Holes in AgTaO3 (P4/mbm) was studied in r2SCAN+SOC, where its Seebeck coefficient at 300 K (doping 1e+18 per cm³) equals 575 μV/K, its Seebeck coefficient at 300 K (doping 1e+19 per cm³) equals 379 μV/K, its Seebeck coefficient at 300 K (doping 1e+20 per cm³) equals 197 μV/K and its Seebeck coefficient at 300 K (doping 1e+21 per cm³) equals 108 μV/K.
Within r2SCAN+SOC, electron transport in ordered Ba₀.₅Sr₀.₅CO₃ (C2/c, no. 15) is found to have a Seebeck coefficient at 300 K (doping 1e+18 per cm³) of -575 μV/K, a Seebeck coefficient at 300 K (doping 1e+19 per cm³) of -378 μV/K, a Seebeck coefficient at 300 K (doping 1e+20 per cm³) of -194 μV/K and a Seebeck coefficient at 300 K (doping 1e+21 per cm³) of -55 μV/K.
Within HSE06+SOC, electron transport in calcite CaCO₃ (R3̄c, no. 167) is found to have a Seebeck coefficient at 300 K (doping 1e+18 per cm³) of -623 μV/K, a Seebeck coefficient at 300 K (doping 1e+19 per cm³) of -426 μV/K, a Seebeck coefficient at 300 K (doping 1e+20 per cm³) of -236 μV/K and a Seebeck coefficient at 300 K (doping 1e+21 per cm³) of -101 μV/K.
Within HSE06+SOC, holes in Sr2NF (Fd-3m) (remark: The holes are so heavy that they may hop rather than move in bands, which the calculation assumes) is found to have a Seebeck coefficient at 300 K (doping 1e+18 per cm³) of 788 μV/K, a Seebeck coefficient at 300 K (doping 1e+19 per cm³) of 590 μV/K, a Seebeck coefficient at 300 K (doping 1e+20 per cm³) of 392 μV/K and a Seebeck coefficient at 300 K (doping 1e+21 per cm³) of 195 μV/K.
Positive charge carriers (holes) in ordered Sr₀.₂₅Ca₀.₇₅TiO₃ (Pm, no. 6) was studied in r2SCAN+SOC, where its Seebeck coefficient at 300 K (doping 1e+18 per cm³) equals 736 μV/K, its Seebeck coefficient at 300 K (doping 1e+19 per cm³) equals 538 μV/K, its Seebeck coefficient at 300 K (doping 1e+20 per cm³) equals 342 μV/K and its Seebeck coefficient at 300 K (doping 1e+21 per cm³) equals 164 μV/K.
Electrons in Bi2Se3 (C2/m) was studied in HSE06+SOC, where its Seebeck coefficient at 300 K (doping 1e+18 per cm³) equals -363 μV/K, its Seebeck coefficient at 300 K (doping 1e+19 per cm³) equals -180 μV/K and its Seebeck coefficient at 300 K (doping 1e+20 per cm³) equals -58 μV/K.
Electrons in Sb4Te3Se3 (Cm) was studied in r2SCAN+SOC (remark: The undoped crystal's own electrons and holes change the coefficient by 10 μV/K or more up to 10¹⁸ per cm³ at 300 K, up to 10¹⁹ at 600 K and up to 10¹⁹ at 900 K, and the second set's often at heavier doping and lower temperature too. Those values, of which some even have their sign reversed, hang on the gap, and on giving electrons and holes the same relaxation time. r2SCAN usually makes a gap too narrow. HSE06 gives these bands a gap of 0.06 eV), where its Seebeck coefficient at 300 K (doping 1e+18 per cm³) equals -101 μV/K, its Seebeck coefficient at 300 K (doping 1e+19 per cm³) equals -98 μV/K and its Seebeck coefficient at 300 K (doping 1e+20 per cm³) equals -58 μV/K.
Positive charge carriers (holes) in wurtzite AlN was studied in HSE06+SOC, where its Seebeck coefficient at 300 K (doping 1e+18 per cm³) equals 545 μV/K, its Seebeck coefficient at 300 K (doping 1e+19 per cm³) equals 348 μV/K, its Seebeck coefficient at 300 K (doping 1e+20 per cm³) equals 164 μV/K and its Seebeck coefficient at 300 K (doping 1e+21 per cm³) equals 52 μV/K.
Within r2SCAN+SOC, positive charge carriers (holes) in Ca₂TiSiO₆ (Fm3̄m, no. 225) is found to have a Seebeck coefficient at 300 K (doping 1e+18 per cm³) of 694 μV/K, a Seebeck coefficient at 300 K (doping 1e+19 per cm³) of 496 μV/K, a Seebeck coefficient at 300 K (doping 1e+20 per cm³) of 302 μV/K and a Seebeck coefficient at 300 K (doping 1e+21 per cm³) of 134 μV/K.
Within r2SCAN+SOC, electron transport in La₂SnS₅ (Pbam, no. 55) (remark: The undoped crystal's own electrons and holes change the coefficient by 10 μV/K or more up to 10¹⁹ per cm³ at 600 K and up to 10¹⁹ at 900 K, and the second set's often at heavier doping and lower temperature too. Those values hang on the gap, and on giving electrons and holes the same relaxation time. r2SCAN usually makes a gap too narrow. HSE06 gives these bands a gap of 0.60 eV) is found to have a Seebeck coefficient at 300 K (doping 1e+18 per cm³) of -273 μV/K, a Seebeck coefficient at 300 K (doping 1e+19 per cm³) of -118 μV/K and a Seebeck coefficient at 300 K (doping 1e+20 per cm³) of -40 μV/K.
Within HSE06+SOC, electron transport in AgHg₂InSe₄ (Cm, no. 8) is found to have a Seebeck coefficient at 300 K (doping 1e+18 per cm³) of -139 μV/K and a Seebeck coefficient at 300 K (doping 1e+19 per cm³) of -49 μV/K.
Within HSE06+SOC, positive charge carriers (holes) in ordered Mg₀.₅Zn₀.₅S (P4̄m2, no. 115) is found to have a Seebeck coefficient at 300 K (doping 1e+18 per cm³) of 620 μV/K, a Seebeck coefficient at 300 K (doping 1e+19 per cm³) of 423 μV/K, a Seebeck coefficient at 300 K (doping 1e+20 per cm³) of 237 μV/K and a Seebeck coefficient at 300 K (doping 1e+21 per cm³) of 93 μV/K.
Within r2SCAN+SOC, electron transport in SrSnSi₃O₉ (P6̄c2, no. 188) is found to have a Seebeck coefficient at 300 K (doping 1e+18 per cm³) of -407 μV/K, a Seebeck coefficient at 300 K (doping 1e+19 per cm³) of -215 μV/K and a Seebeck coefficient at 300 K (doping 1e+20 per cm³) of -67 μV/K.
Positive charge carriers (holes) in La₂YScS₆ (P2₁/c, no. 14) was studied in r2SCAN+SOC, where its Seebeck coefficient at 300 K (doping 1e+18 per cm³) equals 457 μV/K, its Seebeck coefficient at 300 K (doping 1e+19 per cm³) equals 263 μV/K, its Seebeck coefficient at 300 K (doping 1e+20 per cm³) equals 103 μV/K and its Seebeck coefficient at 300 K (doping 1e+21 per cm³) equals 45 μV/K.
Within r2SCAN+SOC, electron transport in SiAsSe (Pnna, no. 52) is found to have a Seebeck coefficient at 300 K (doping 1e+18 per cm³) of -645 μV/K, a Seebeck coefficient at 300 K (doping 1e+19 per cm³) of -447 μV/K, a Seebeck coefficient at 300 K (doping 1e+20 per cm³) of -257 μV/K and a Seebeck coefficient at 300 K (doping 1e+21 per cm³) of -82 μV/K.
Within r2SCAN+SOC, electrons in Sr4P2Te (Fd-3m) is found to have a Seebeck coefficient at 300 K (doping 1e+18 per cm³) of -401 μV/K, a Seebeck coefficient at 300 K (doping 1e+19 per cm³) of -211 μV/K, a Seebeck coefficient at 300 K (doping 1e+20 per cm³) of -71 μV/K and a Seebeck coefficient at 300 K (doping 1e+21 per cm³) of -19 μV/K.
Positive charge carriers (holes) in ST12 Ge was studied in r2SCAN+SOC (remark: The undoped crystal's own electrons and holes change the coefficient by 10 μV/K or more up to 10¹⁸ per cm³ at 600 K and up to 10¹⁹ at 900 K, and the second set's often at heavier doping and lower temperature too. Those values hang on the gap, and on giving electrons and holes the same relaxation time. r2SCAN usually makes a gap too narrow. HSE06 gives these bands a gap of 0.93 eV), where its Seebeck coefficient at 300 K (doping 1e+18 per cm³) equals 534 μV/K, its Seebeck coefficient at 300 K (doping 1e+19 per cm³) equals 337 μV/K, its Seebeck coefficient at 300 K (doping 1e+20 per cm³) equals 156 μV/K and its Seebeck coefficient at 300 K (doping 1e+21 per cm³) equals 51 μV/K.
Positive charge carriers (holes) in Li₄NH (I4₁/a, no. 88) was studied in HSE06+SOC, where its Seebeck coefficient at 300 K (doping 1e+18 per cm³) equals 750 μV/K, its Seebeck coefficient at 300 K (doping 1e+19 per cm³) equals 552 μV/K, its Seebeck coefficient at 300 K (doping 1e+20 per cm³) equals 354 μV/K and its Seebeck coefficient at 300 K (doping 1e+21 per cm³) equals 159 μV/K.
Within HSE06+SOC, electron transport in rhombohedral B₄C (R3̄m, no. 166) is found to have a Seebeck coefficient at 300 K (doping 1e+18 per cm³) of -659 μV/K, a Seebeck coefficient at 300 K (doping 1e+19 per cm³) of -461 μV/K, a Seebeck coefficient at 300 K (doping 1e+20 per cm³) of -266 μV/K and a Seebeck coefficient at 300 K (doping 1e+21 per cm³) of -100 μV/K.
Within HSE06+SOC, electron transport in BaTiV₂O₈ (P3̄m1, no. 164) is found to have a Seebeck coefficient at 300 K (doping 1e+18 per cm³) of -588 μV/K, a Seebeck coefficient at 300 K (doping 1e+19 per cm³) of -392 μV/K, a Seebeck coefficient at 300 K (doping 1e+20 per cm³) of -208 μV/K and a Seebeck coefficient at 300 K (doping 1e+21 per cm³) of -71 μV/K.
Positive charge carriers (holes) in LaGaO₃ (Imma, no. 74) was studied in HSE06+SOC, where its Seebeck coefficient at 300 K (doping 1e+18 per cm³) equals 739 μV/K, its Seebeck coefficient at 300 K (doping 1e+19 per cm³) equals 542 μV/K, its Seebeck coefficient at 300 K (doping 1e+20 per cm³) equals 349 μV/K and its Seebeck coefficient at 300 K (doping 1e+21 per cm³) equals 177 μV/K.
Electron transport in beta-PbO (Pbcm, no. 57) was studied in r2SCAN+SOC, where its Seebeck coefficient at 300 K (doping 1e+18 per cm³) equals -491 μV/K, its Seebeck coefficient at 300 K (doping 1e+19 per cm³) equals -295 μV/K, its Seebeck coefficient at 300 K (doping 1e+20 per cm³) equals -123 μV/K and its Seebeck coefficient at 300 K (doping 1e+21 per cm³) equals -26 μV/K.
Positive charge carriers (holes) in TiSn₄O₁₀ (P1̄, no. 2) was studied in r2SCAN+SOC, where its Seebeck coefficient at 300 K (doping 1e+18 per cm³) equals 550 μV/K, its Seebeck coefficient at 300 K (doping 1e+19 per cm³) equals 353 μV/K, its Seebeck coefficient at 300 K (doping 1e+20 per cm³) equals 166 μV/K and its Seebeck coefficient at 300 K (doping 1e+21 per cm³) equals 55 μV/K.
Within r2SCAN+SOC, electron transport in Zn₄InAs₃ (R3̄m, no. 166) (remark: The undoped crystal's own electrons and holes change the coefficient by 10 μV/K or more up to 10²¹ per cm³ at 300 K, up to 10²¹ at 600 K and up to 10²¹ at 900 K, and the second set's often at heavier doping and lower temperature too. Those values hang on the overlap, and on giving electrons and holes the same relaxation time. r2SCAN can close a real gap. HSE06 gives these bands no gap) is found to have a Seebeck coefficient at 300 K (doping 1e+18 per cm³) of -6 μV/K, a Seebeck coefficient at 300 K (doping 1e+19 per cm³) of -6 μV/K, a Seebeck coefficient at 300 K (doping 1e+20 per cm³) of -6 μV/K and a Seebeck coefficient at 300 K (doping 1e+21 per cm³) of -10 μV/K.